* ZnIn2SnP4(110) surface in I-42m: r²SCAN surface formation energy 0.76 J m-2
* MnVOF5·4H2O(010) surface in P2_1: r2SCAN+U+rVV10 (remark: perhaps lowered by a distortion) surface formation energy 0.23 J m-2
* GaAlN2(10-10) surface in P3m1: r²SCAN surface formation energy 2.12 J m-2
* SrFeSbO5(100) surface in C2/c: r2SCAN+U surface formation energy 1.05 J m-2